First-principles data

gaseous GaCl2(PH3)⁻, singlet, in loosely held pieces, anion of: dichloro(phosphine)gallium by ωB97X-D3(BJ) -> d_min(Ga–Cl) 2.382 angstrom, distance between the gallium and phosphorus atoms 3.275 angstrom
MoSi2 in I4/mmm, randomly placed interstitial N atoms, 12.2 per 100 lattice sites, atoms at rest, averaged over directions by LDA + Kubo-Greenwood on PBEsol geometries (remark: not checked against measurements; the true value may be far higher, owing to localization; the host has few or slow carriers, so it may be off severalfold; not fully relaxed) -> ρ_res 635 μΩ cm, residual resistivity per unit defect concentration 52 μΩ cm per % of sites
gas-phase abstraction Al(CH3CH(CH3)O)(CH3)2 + OH → Al(CH3C(CH3)O)(CH3)2 + H2O by PW6B95-D3(BJ)//ωB97X-D3(BJ) -> enthalpy of reaction at 298 K -110.6 kJ/mol
amorphous oxide with a metal composition of In:Ga:Zn = 2:1:1, O atom (bonded to 3 In and 1 Zn; to 3 In without the defect; 3.72 Å from the defect) at an O vacancy holding one H (charge +1; as H on metal; the missing O was bonded to 1 In, 1 Ga and 2 Zn; nearest metals In at 1.9 Å, Zn at 2.0 Å, Zn at 2.1 Å, Ga at 2.2 Å and Ga at 3.6 Å) by DFT (r2SCAN) (remark: not checked against measurements; a learned potential made the glass; without the cell's charged background, about 0.2 eV higher per unit of positive charge; with the core hole its sign may differ) -> O 1s binding energy shift without final-state effects, relative to the O average in the defect-free film -0.21 eV, defect-induced initial-state shift in the O 1s binding energy of the same atom 0.12 eV
cubic aluminum in Fm-3m, Ti_Al–F_Al pair (with F off-center), supercell with 108 lattice sites by RPBE on rescaled r2SCAN geometries (remark: not checked against measurements; takes r2SCAN's k-mesh correction, which is too large for this functional; may include binding to the vacancy beside F; the interaction reaches far, so further shells and periodic images may matter; may not be converged with the k-mesh; only an order of magnitude, with no vibrational entropy) -> base-10 logarithm of the mass-action constant for pair formation at 100 °C (dilute solution, concentrations per host atom) 2.5, base-10 logarithm of the mass-action constant for pair formation at 400 °C (dilute solution, concentrations per host atom) 1.9
intermediate of the gas-phase oxidative addition Rh(MeCp) + H2 → RhH2(MeCp), triplet, both the breaking and the forming bonds present by PW6B95-D3(BJ)//ωB97X-D3(BJ) (remark: not checked against measurements) -> ΔH(298 K) relative to separated reactants -68.9 kJ/mol
α-quartz silica in P3221, (C_Si–V_O) defect complex, charge +1, spin 1/2, about C1 symmetry, nucleus: O with 1 C at 1.28 Å and 1 Si at 1.71 Å, 3.62 Å from the atom with the most spin by r2SCAN on HSE06 geometries (remark: this charge is never the stable one) -> nuclear quadrupole coupling constant of ¹⁷O -8.99 MHz, net unpaired spin inside the atomic Voronoi polyhedron 0.016 electrons
free pair of neutral nitrogen and neon atoms, different orbitals for different spins, lowest state found by scalar-relativistic LDA (remark: unlike r2SCAN's) -> N_α − N_β at R = 1.5 Å 1
the gas-phase ion-pair formation e⁻ + Ru(CO)2(N2) → Ru(CO)(N2)⁻ + CO⁺ + e⁻ by ωB97M-V//ωB97X-D3(BJ) (remark: not checked against measurements) -> thermochemical threshold E_th(0 K) 14.69 eV
a vacancy of O at the 180° domain wall on (010) in polar orthorhombic (Pca21) HfO2, with the tetragonal pattern kept and the polar layers in register, at -1% biaxial strain across the polar axis, charge +2, defect at (0.25, 0.75, 0.25) of the non-polar parent's cell, 3-fold O site, one defect per 53 Å² of wall, wall moving with oxygen staying in its cation tetrahedron by r2SCAN+rVV10 (remark: not checked against measurements) -> activation energy for motion of an equal area of pristine domain wall 0.213 eV
cubic aluminum antimonide in F-43m, Sb vacancy at an intrinsic stacking fault on the (111) plane, +1 charge state, referenced to the corresponding bulk site on the energetically favored side of the polar fault by PBEsol on rescaled r2SCAN geometries (VASP) (remark: not checked against measurements; the reference site may not be converged; a lower structure may be missing; uncertain by about 0.005 eV from the potential step across the fault) -> relative defect energy ΔE at a hexagonal (h) site 0.5 Å from the fault mid-plane towards the anion-polar face -0.074 eV, E_seg (hexagonal stacking, 3.1 Å from the fault midplane toward the cation face) -0.119 eV
electron-induced heterolytic cleavage TeOF2 → TeF2⁺ + O⁻ in the gas phase by B2GP-PLYP-D3(BJ)//ωB97X-D3(BJ) (remark: not checked against measurements) -> thermochemical threshold E_th(0 K) 12.16 eV
dissociative electron ionisation of an isolated BCl(NH2)2 molecule into B(NH2)2⁺, atomic chlorine and 2 outgoing electrons by ωB97M-V//ωB97X-D3(BJ) (remark: not checked against measurements) -> thermochemical threshold E_th(0 K) 11.04 eV
w-aluminum nitride, As_N defect, charge +3, spin 1/2, about C1 symmetry, nucleus: Al with 3 N at 1.83 to 1.84 Å and 1 As at 2.53 Å, 2.53 Å from the atom with the most spin by hybrid DFT (HSE06) (remark: the isotropic part lacks core polarization) -> ²⁷Al isotropic hyperfine coupling constant -4.39 MHz, b(²⁷Al) = (A_∥ − A_iso)/2 7.71 MHz
O vacancy in the vicinity of the a-InGa3Zn2O8/a-Al2O3 interface, 1.3 Å into the amorphous Al2O3 from interface 2, total charge +1, reaction: H in the O vacancy → the vacancy + H on a nearby anion by HISS (remark: one path at one site in one model; not checked against measurements) -> E_TS − E_IS 2.07 eV, barrier height for the reverse reaction 0.96 eV, energy difference between final and initial states, E_f − E_i 1.12 eV
CH2CCHCH(ads) → CH2CCHC(ads) + H(ads) on Si-terminated PtSi(011) (axes b < a < c) by harmonic transition-state theory on rev-vdW-DF2 (remark: this method missed its lab check on barriers) -> log10 k_f(200 °C) in s⁻¹ -10.0, log10 k_f(300 °C) in s⁻¹ -5.9, log10 k_f(400 °C) in s⁻¹ -3.1, common logarithm of the rate constant of the back reaction in s⁻¹ per site, at 300 °C and unit coverages 3.2
Si₂Ge≡Ge• centre near the SiO2/relaxed Si0.25Ge0.75(001) interface, 1.4 Å into the Si0.25Ge0.75 from interface 1, total charge 0, reaction: Ge• + H2O → Ge-OH + H by r2SCAN + harmonic transition-state theory (remark: one path at one site in one model; the released atom ends up bonded, not free; only H's modes are counted; no tunnelling; not checked against measurements) -> forward-rate isotope ratio, H over D, at T = 125 °C 6.8, forward-rate isotope ratio, H over D, at T = 400 °C 3.1, ratio of reverse rate constants for H and D, k_r(H)/k_r(D), at 125 °C 2.5, ratio of reverse rate constants for H and D, k_r(H)/k_r(D), at 400 °C 1.8
a free-standing (001) film of 4 cation layers cut from polar orthorhombic (Pca21) ZrO2, polar axis c, with 1 × (F⁻ added on the positive face and O replaced by F on the negative face) per 27 Å² cell by HSE06 on r2SCAN+rVV10 geometries (remark: this method missed its lab check; the k-mesh can miss a band edge) -> ionisation potential from the bulk valence band maximum at the positively polarised face 7.50 eV, IP (bulk VBM, P⁻ surface) 8.65 eV
a-Al2O3 with a surface OH coverage of 7.2 per nm², reaction MoCl5 → MoCl4* + Cl* at a full inhibitor layer of butylsilane (bound by SiH3(nBu) + H* → SiC4H11* + H2; 2.7 per nm²), less one molecule per cell,, surface cell area 1.11 nm², p = 10 Pa by transition-state theory on HSE06-D3(BJ)//r2SCAN+rVV10 (remark: not checked against measurements; from a constrained structure, not a true saddle; in the adsorbed product the ligand only bridges to the surface; one patch of a glass that a learned potential made; the constraint may raise the top; the product can fall back, so it assumes a further step that takes 1 s; the slab has a lower form; with estimated vibrations) -> log10 of the net rate per site in s⁻¹ at 250 °C, for this reaction in the absence of competing ones -3.0, log10 of the net rate per site in s⁻¹ at 400 °C, for this reaction in the absence of competing ones -5.4, log10 of the net rate per site in s⁻¹ at 550 °C, for this reaction in the absence of competing ones -6.9
the gas-phase dissociative ionization e⁻ + CH2(SiMe3)2 → (CH3)3SiCH2Si(CH2)(CH3)2⁺ (rearranged) + H + 2 e⁻, parent molecule: bis(trimethylsilyl)methane by ωB97M-V//ωB97X-D3(BJ) (remark: not checked against measurements) -> thermochemical threshold E_th(0 K) 10.06 eV
formation of [Ga(C2H3N3)(OH)(H2O)4]²⁺ from [Ga(H2O)6]³⁺ and C2H2N3⁻ in aqueous solution with release of H2O, ligand, in any protonation state: 1,2,4-triazole by LC-ωPBE-D3(BJ)/SMD//B3LYP-D4 with no outer waters (remark: the same calculation in ωB97M-V/SMD missed its lab check; the method's mean absolute error on like measurements is 8.8 log units) -> log10 of the association constant at 25 °C 21.5
zinc-blende AlAs in F-43m, vacancy on Al's site, charge -3, no free-carrier scattering, 1e20 defects/cm³, 300 K, relaxation-time approximation by PBEsol (partly with r2SCAN force constants) + T-matrix and Boltzmann transport (remark: the same calculation in r2SCAN missed its lab check on dopants that give free carriers; the defect's scattering is probably a little low; the change in the bonds probably reaches beyond the atoms calculated; a lower structure may have been missed; this charge state may not be the stable one) -> phonon frequency at 50% thermal conductivity accumulation 1.3 THz, mean free path below which phonons carry 50% of the heat 340 nm
CHCHCH adsorbed on Si-terminated CoSi2(111) precovered with 16.1 Si per nm², 1.12 nm² cell by rev-vdW-DF2 -> shortest C-Si distance (adsorbate C, surface Si) 1.84 angstrom, intra-adsorbate C–H bond length 1.10 angstrom, internal C-C bond length of the adsorbate 1.40 angstrom
(2×1)-reconstructed Si(001) slab with the remaining surface sites capped by Cl atoms, reaction Br* + H* → HBr(g) (recombinative desorption) at the two atoms of one dimer (Si-Br and Si-H), simulation cell of area 2.36 nm² by HSE06-D3(BJ)//r2SCAN+rVV10 with a ωB97M-V cluster correction (remark: not checked against measurements) -> ΔE_rxn (to separated products) 3.17 eV, reaction energy (to the adsorbed products, before desorption) 2.46 eV, volatile by-product desorption energy 0.71 eV